Simulation summary

compound, space group, system, theory, remark, result
amorphous Al2O3 with an unpassivated surface, -, "ligand transfer O* + Hhfac → O-H* + hfac*, which hands hfac to a top Al atom (originally bonded to 3 O), surface area of 1.11 nm² per cell", r2SCAN+rVV10, not checked against measurements; no saddle was found; one patch of a glass that a learned potential made; the barrier from the intact adsorbed state is unknown, reaction barrier with respect to the path's starting point 0.00 eV
"bare (010) surface plane of NiSi (Pnma indexing, shortest cell edge along b)", -, "reaction HfCl4 → HfCl3* + Cl* at a full inhibitor layer of butanethiol (bound by BuSH → C4H9S* + H*; 4.4 per nm²), 1.13 nm² supercell, gas pressure 10 Pa", transition-state theory on r2SCAN+rVV10, "not checked against measurements; from a constrained structure, not a true saddle; the slab has a lower form; with estimated vibrations", "log10 of the prefactor of the reaction from the adsorbed state in s⁻¹ at 250 °C 11.6; lg(k/s⁻¹) for the reaction starting from the adsorbed state, 250 °C 3.8"
"thermal ALD of Mo on Mo(110) from Mo(PhMe)2, then O2, then CH3OH", -, "doses: 10 Pa for 2 s then 100 Pa for 10 s then 100 Pa for 10 s, with 5 s purges", a mean-field microkinetic model on r2SCAN+rVV10//rev-vdW-DF2 (worse than guessing on published processes), "this model missed its lab check; the model has no sink for the precursor's carbon, so any that stays limits growth; saturation is unsure, as dense layers rebuild the surface; no growth of Mo, with solid MoO2 favoured; that may be false, as this functional puts deposition too far uphill", net number of Mo atoms deposited per unit area per cycle at 100 °C 0.00 atoms/nm²
"slab model of the antipolar orthorhombic Pbca HfO2 (100) surface (free-standing, 3 cation layers)", -, "indices defined for lattice constants 10.0, 5.2, 5.0 Å, nothing adsorbed", one-shot HSE06 on r2SCAN+rVV10 orbitals and geometries, not checked against measurements; it may have no barrier to the lower form; only metastable, E_surf (mean of both faces) 2.25 J m-2; total energy relative to the bulk m-phase (P21/c) 1290.3 meV per cation
Cl on Se's site beside Cl on Se's site in the same plane in free-standing monolayer 2H-WSe2, -, -, rev-vdW-DF2, not checked against measurements, "binding energy Eb (neutral defects, energy cost of separating the pair) 0.54 eV"
gaseous Mo(NtBu)H, -, name: (tert-butylimido)hydridomolybdenum, binary-encounter-Bethe (BEB) theory on Hartree-Fock orbitals with an ωB97M-V threshold, not checked against measurements; Hartree-Fock's electronic state may differ from DFT's, total electron-impact ionization cross section at 50 eV 16.8 Å²; total electron-impact ionization cross section at 70 eV 17.8 Å²; total electron-impact ionization cross section at 100 eV 17.3 Å²; total electron-impact ionization cross section at 200 eV 13.7 Å²; total electron-impact ionization cross section at 500 eV 8.08 Å²; total electron-impact ionization cross section at 1000 eV 4.90 Å²
beta-Si3N4, -, "Cr-on-Si substitution (Cr_Si), charge -2, spin 2, about Cs symmetry, nucleus: N with 2 Si at 1.65 to 1.66 Å and 1 Cr at 1.94 Å, 1.94 Å from the atom with the most spin", PBEsol on HSE06 geometries, -, a_iso(¹⁴N) -3.45 MHz; ¹⁴N dipolar HFCC A_dip (A∥ = A_iso + 2A_dip) 0.22 MHz; net unpaired spin inside the atomic Voronoi polyhedron 0.048 electrons
zirconium-doped R3m InGaZnO4 with a dopant concentration of 3.1×10²¹ cm⁻³ (25% of the zinc sites), -, "non-SOC calculation, crystal with distinct Ga and Zn layers, ordered array of charge-neutral dopants, undoped lattice constants from r2SCAN", HSE06 on r2SCAN geometries, this method missed its lab check, "free-carrier optical mass for light polarised along c (rigid-band host, equal electron concentration) 1.05 m₀; optical effective mass perpendicular to the c axis (undoped host, rigid bands, same electron concentration) 0.673 m₀"
IrSi, "Pnma, No. 62", hydrogen trapped by the iridium vacancy, r²SCAN, not checked against measurements, common logarithm of the vacancy content per matrix atom that puts half of the H in H–vacancy complexes at 100 °C -9.1; common logarithm of the vacancy content per matrix atom that puts half of the H in H–vacancy complexes at 400 °C -4.9; common logarithm of the vacancy content per matrix atom that puts half of the H in H–vacancy complexes at 800 °C -3.0
SnO2 (P42/mnm) with Nb on 2.08% of the Sn sites (5.7×10²⁰ cm⁻³), -, "periodic array of neutral dopants, at the undoped r2SCAN lattice, no spin-orbit coupling", TASK on r2SCAN geometries, "not checked against measurements; dopant states pin the Fermi level, so the carrier count is an estimate", mean energy of the second-lowest Nb d level in the conduction band (above the valence band edge) 3.41 eV; bottom of the second-lowest Nb d level in the conduction band (above the valence band edge) 3.40 eV; top of the second-lowest Nb d level in the conduction band (above the valence band edge) 3.42 eV; filling of the second-lowest Nb d level in the conduction band 4 %; share on Nb of the second-lowest Nb d level in the conduction band 70 %
CH2CH* → CH2* + CH* on Co(0001), -, -, optB88-vdW//rev-vdW-DF2, the same calculation in rev-vdW-DF2 missed its lab check, "intrinsic activation energy of the surface step, from the adsorbed reactant 0.85 eV"
bare TiN(100) slab, -, "reaction Ru(tmm)(CO)3 → Ru(tmm)(CO)2* + CO* (Ru(tmm)(CO)3 = tricarbonyl(trimethylenemethane)ruthenium) at a full inhibitor layer of pyridine (bound by pyridine → C5H4N* + ½ H2; 4.5 per nm²), less one molecule per cell,, 1.78 nm² supercell, gas pressure 10 Pa", transition-state theory on optB88-vdW//r2SCAN+rVV10, "not checked against measurements; the product can fall back, so it assumes a further step that takes 1 s; with estimated vibrations", "common logarithm of the net per-site reaction rate in s⁻¹ at 150 °C, competition from other reactions ignored -16.8; common logarithm of the net per-site reaction rate in s⁻¹ at 250 °C, competition from other reactions ignored -15.2; common logarithm of the net per-site reaction rate in s⁻¹ at 350 °C, competition from other reactions ignored -14.9"